Within PET-OMat-S (machine-learned potential), intermetallic Ti₃Ni₄ (space group No. 139) is found to have an arithmetic mean of the Voigt and Reuss shear moduli of 55.44 GPa, a polycrystalline Young's modulus (Hill) of 148.3 GPa, a C11 of 191.2 GPa, a C12 of 148.5 GPa, a C13 of 110.5 GPa and a C33 of 250.0 GPa.